Within r²SCAN, PdNiGeSi [Pm, #6] (+2.4% [100] uniaxial strain, lateral dimensions fixed) is found to have a calculated band-gap energy of 0.00 eV.

ordered MoSe0.5Te1.5 [P3m1, #156] (-2.25% isotropic strain within the (0001) plane) was studied in GGA-PBE, where its calculated band-gap energy equals 0.50 eV.

In the lab, unstrained AlAs (cubic, F-43m) shows a band gap of 2.16 eV (indirect). zinc-blende AlAs [F-43m] (-4.5% biaxial strain in the (001) plane, other dimensions held) was studied in PBE0@PBE, where its calculated band-gap energy equals 2.47 eV.

Experiment gives WO3 (P21/c) at ambient pressure a band gap of 2.7 eV. tetragonal tungsten trioxide [P4/ncc, #130] (pressure: 4 GPa) was studied in vdW-DF-C09, where its calculated band-gap energy equals 1.14 eV.

Within r²SCAN, ordered Ge1.5Si1.5N4 [P-6, #174] (+2% isotropic strain within the (0001) plane) is found to have a calculated band-gap energy of 3.30 eV.

ordered CaTe0.75Se0.25 [Pm-3m, #221] was studied in LDA, where its calculated band-gap energy equals 1.47 eV.

An isolated sheet of Re2MoS5Se was studied in HSE06@PBE, where its calculated band-gap energy equals 0.90 eV.

Within LDA, Na4AsI [I4/mmm, #139] is found to have a calculated band-gap energy of 0.00 eV.